electron ionization of gaseous FeF(CO) with neutral loss of FeF to leave CO⁺ and 2 free electrons
functional: PBE0-D3(BJ)//ωB97X-D3(BJ)
remark: not checked against measurements; a ground state's spin is unsure
thermochemical threshold energy at 0 K: 15.35 eV

amorphous Si3N4 with 4.3 NH2 and 4.3 NH per nm², Mo(CO)6 adsorbed on a full inhibitor layer of butanoic acid (bound by nPrCOOH + NH2* → C4H7O2* + NH3; 4.3 per nm²), 1.16 nm² cell
functional: optB88-vdW//r²SCAN+rVV10
remark: not checked against measurements; one patch of a glass that a learned potential made; the slab has a lower form
molecular adsorption energy (negative if bound): -0.67 eV

YHg3 (space group P63/mmc), r2SCAN structure
functional: r²SCAN + Boltzmann transport with a constant relaxation time
remark: this method missed its lab check on Hall coefficients for a constant mean free path; the mean Hall coefficient's sign depends on the scattering that is assumed
ordinary weak-field Hall coefficient at 295 K (negative if electron-like) (field along a): -1.56 ×10⁻¹⁰ m³/C
ordinary weak-field Hall coefficient at 295 K (negative if electron-like) (field along c): -0.141 ×10⁻¹⁰ m³/C
ordinary weak-field Hall coefficient at 295 K (negative if electron-like) (averaged over directions): -1.09 ×10⁻¹⁰ m³/C

elementary step COOH(ad) → CO(ad) + OH(ad) on ε-TaN(101̄1) terminated by N atoms
functional: RPBE//rev-vdW-DF2
activation barrier from the adsorbed reactant: 0.74 eV

wurtzite AlN (space group P63mc), Hf on Al's site, charge +1, no free-carrier scattering, 1e20 defects/cm³
functional: HSE06 (partly with r²SCAN force constants) + T-matrix and Boltzmann transport
remark: the same calculation in r2SCAN missed its lab check on dopants that give free carriers; the defect's scattering is probably a little low
mean phonon-defect scattering rate from the force-constant change alone (2 THz): 0.44 ns⁻¹
mean phonon-defect scattering rate from the force-constant change alone (3 THz): 2.6 ns⁻¹
mean phonon-defect scattering rate from the force-constant change alone (4 THz): 10 ns⁻¹
mean phonon-defect scattering rate from the force-constant change alone (6 THz): 79 ns⁻¹
mean phonon-defect scattering rate from the force-constant change alone (8 THz): 54 ns⁻¹
mean phonon-defect scattering rate from the force-constant change alone (12 THz): 24 ns⁻¹

a-InGaZnO₄ obtained at a quenching rate of 270 K ps⁻¹, In atom (neighbours O at 2.02, 2.12, 2.18, 2.27, 2.28 and 2.30 Å; nearest metal In at 3.00 Å), pristine, quenched model 3
functional: r2SCAN meta-GGA
remark: not checked against measurements; a learned potential made the glass
initial-state In 1s binding-energy shift (relative to its element's mean in the defect-free film): -0.28 eV

gaseous Se(tBu)Cl, name: (tert-butyl)chloroselenium
functional: ωB97X-D3(BJ)
zero-point energy: 3.373 eV

SiMe3Cl adsorbed on α-cristobalite SiO2(101) with 2.4 OSiMe3 and 2.4 OH per nm², molecularly adsorbed at 0.61 per nm²
functional: CCSD(T)-corrected RPA+rSE//r²SCAN+rVV10
remark: not checked against measurements; one of several forms of this termination
adsorption energy (negative if bound): -0.38 eV